ωB97M-V//ωB97X-D3(BJ) predicts that the gas-phase ion-pair formation e⁻ + Ti(GeH3)(NMe2)3 → Ti(GeH3)(NMe2)2⁻ + NMe2⁺ (rearranged) + e⁻ (remark: not checked against measurements) has a thermodynamic threshold energy at 0 K of 8.27 eV.
CCSD(T)//ωB97X-D3(BJ) gives the NbF₃(NCO) + F⁺ + 2e⁻ channel in the electron ionization of gas-phase NbF₄(NCO) (remark: not checked against measurements) a thermodynamic threshold energy at 0 K of 22.55 eV.